4H-SiC, scandium-on-silicon substitution adjacent to a beryllium-on-silicon substitution, 4H polytype, charge -2, spin 1/2, on the hexagonal site of Si and the quasi-cubic site of Si, about Cs symmetry, nucleus: Sc with 5 C at 2.10 to 2.79 Å, part of the defect, 2.11 Å from the atom with the most spin / PBEsol on HSE06 geometries / net spin within the atom's Voronoi cell 0.101 electrons
HfZrO4 [Pc], Al on Zr's site next to C on O's site, polar orthorhombic phase, Hf and Zr in alternate (001) planes, charge 0, spin 1/2, on the O site with 1 Hf and 2 Zr at a mean 2.11 Å, about C1 symmetry, nucleus: Hf with 7 O at 2.09 to 2.24 Å, 3.11 Å from the atom with the most spin / r2SCAN on HSE06 geometries / net spin within the atom's Voronoi cell 0.009 electrons
monoclinic HfO₂, nitrogen interstitial adjacent to a tantalum-on-hafnium substitution, charge -3, spin 1/2, about C1 symmetry, nucleus: Hf with 7 O at 2.03 to 2.60 Å and 1 N at 2.23 Å, 3.42 Å from the atom with the most spin / HSE / net spin within the atom's Voronoi cell 0.020 electrons / s-projected spin magnetization within the atom's PAW sphere 0.003 electrons / p-orbital spin population in the atom's PAW sphere 0.001 electrons / d contribution to the site's PAW-sphere spin magnetisation 0.016 electrons
monoclinic ZrO2 [P21/c], Cl on O's site next to Ta on Zr's site, charge 0, spin 1, on the O site with 3 Zr at a mean 2.09 Å, about C1 symmetry, nucleus: Cl with 1 Ta at 2.36 Å, 2 Zr at 2.44 to 2.61 Å and 3 O at 2.65 to 2.71 Å, part of the defect, 2.36 Å from the atom with the most spin / PBEsol on HSE06 geometries / net spin within the atom's Voronoi cell 0.056 electrons
diamond cubic Si, substitutional selenium atom adjacent to a substitutional aluminum atom, charge 0, spin 1/2, about C3v symmetry, nucleus: Se with 3 Si at 2.50 to 2.51 Å and 1 Al at 2.55 Å, part of the defect, 2.5 Å from the atom with the most spin / HSE (remark: probably depends on the cell's size) / net spin within the atom's Voronoi cell 0.037 electrons / s-projected spin magnetization within the atom's PAW sphere 0.040 electrons / p-orbital spin population in the atom's PAW sphere -0.015 electrons / d contribution to the site's PAW-sphere spin magnetisation 0.002 electrons
zinc-blende GaAs [F-43m], Ta on Ga's site, charge 0, spin 1, about Td symmetry, nucleus: Ga with 4 As at 2.45 to 2.46 Å, 4.04 Å from the atom with the most spin, mean of 12 alike / PBEsol on HSE06 geometries / net spin within the atom's Voronoi cell 0.023 electrons
A-La₂O₃, oxygen interstitial adjacent to a hafnium-on-lanthanum substitution, charge 0, spin 1/2, about Cs symmetry, nucleus: La with 7 O at 2.37 to 2.71 Å, 2.56 Å from the atom with the most spin, mean of 2 alike / DD-PBE0 on HSE06 geometries (remark: this charge is never the stable one) / net spin within the atom's Voronoi cell -0.002 electrons